First-principles data

amorphous In-Ga-Zn oxide (In:Ga:Zn = 4:1:1), O atom (neighbours In at 2.09 Å (which has 4 O), In at 2.14 Å (5 O), In at 2.19 Å (5 O), In at 2.29 Å (6 O); 2.28 Å from the defect) at an O vacancy (charge +2; the missing O was bonded to 4 In; nearest metals In at 2.2 Å, In at 2.4 Å, In at 2.5 Å, In at 2.7 Å and In at 3.6 Å) by LAK ΔSCF on r2SCAN geometries (remark: not checked against measurements; a learned potential made the glass; without the cell's charged background, about 0.2 eV higher per unit of positive charge) -> ΔE_B(O 1s) with respect to the pristine-film O average 1.01 eV
amorphous In-Ga-Zn oxide (In:Ga:Zn = 2:3:1), O atom (bonded to 1 In, 1 Ga and 2 Zn; 2.62 Å from the defect) at interstitial H (charge +1; as a hydroxyl; nearest metals Ga at 2.5 Å, In at 2.6 Å, Zn at 2.7 Å, In at 2.8 Å and Ga at 2.8 Å) by LAK on r2SCAN geometries (remark: such values missed their lab check; a learned potential made the glass) -> NQCC C_Q for ¹⁷O 1.95 MHz
amorphous SiO2 with 2.1 OSiMe3 and 2.1 OH per nm², surface Si atom (bonded to O and 2 C, and to O of the adsorbate; 1.9 Å below the adsorbate-free surface's top heavy atom) beside reacted benzaldehyde (turned into C8H9O (with CH3 from the slab, on Si)), coverage 0.69 per nm² by r2SCAN ΔSCF on r2SCAN+rVV10 geometries (remark: its lab check passed, but had no case like this; one small patch, and a learned potential made the glass; the surface is metastable, as it has a lower form; other products may be lower) -> Si 2p3/2 core-level binding energy (CLBE, from the surface's pre-adsorption vacuum level, aligned to one measured peak) 106.48 eV, Si 2p3/2 BE shift from the substrate signal -1.91 eV, initial-state contribution to the substrate-referenced silicon 2p3/2 binding-energy shift -1.61 eV, ΔBE_final(Si 2p3/2) vs. substrate peak -0.30 eV
HCOOH on O/Mo(110) at an O precoverage of 6.2 atoms/nm², supercell area of 1.12 nm² by rev-vdW-DF2 (remark: this method missed its lab check on clean surfaces) -> change in adsorbate binding energy from the clean surface (positive = weakened, negative = strengthened) 0.39 eV